Ba2Sc2Bi2P [I4/mmm, No. 139] / r2SCAN+rVV10 / CIE 1976 lightness 69 / a* 1 / colour coordinate b* -2 / C* 2
CaFe2F10 [Pc, No. 7] / r2SCAN+U / ratio of bulk modulus to shear modulus 1.66 / longitudinal sound velocity 3.60 km s⁻¹ / S-wave velocity VS 2.08 km s⁻¹ / mean sound speed 2.31 km s⁻¹ / Debye temperature 283 K / minimum lattice thermal conductivity 0.73 W/(m·K)
Nb2P [Pnma, No. 62] / r2SCAN / Nb 4d PDOS at EF (states/eV/Nb atom) 0.67 / P 3p PDOS at EF (states/eV/P atom) 0.089
NbMoSe5 [P2_1/m, No. 11] / r2SCAN+rVV10 / ΔHf -0.72 eV/atom
Pr3Si6N11 [P4bm] / r2SCAN shifted to the HSE06 gap / zero-frequency electronic refractive index 2.20 / electronic part of the relative permittivity (εel) 4.84 / refractive index n (λ = 589 nm) 2.26 / double refraction at long wavelengths 0.061 / birefringence (λ = 589 nm) 0.064 / reciprocal dispersive power 29
V2OF5 [P1, No. 1] / r2SCAN+U / valence band edge splitting ΔEv between spin channels 2.74 eV / opposite-spin CBM relative to the overall CBM 1.03 eV
Sr2As3 [Pnna, No. 52] / r2SCAN+rVV10 / ΔHf -1.04 eV/atom
NaNd3GeS7 [P6_3, No. 173] / r2SCAN shifted to the HSE06 gap / zero-frequency electronic refractive index 2.51 / electronic part of the relative permittivity (εel) 6.28 / refractive index n (λ = 589 nm) 2.65 / double refraction at long wavelengths 0.015 / birefringence (λ = 589 nm) 0.015 / reciprocal dispersive power 14